Calculations on SrTa₃Se₆ (P6₃/mcm, #193) with r2SCAN+rVV10 yield an elastic stiffness constant C11 of 145 GPa, an elastic stiffness constant C12 of 40.3 GPa, an elastic stiffness constant C13 of 27.3 GPa, an elastic stiffness constant C33 of 89.4 GPa and an elastic stiffness constant C44 of 25.0 GPa.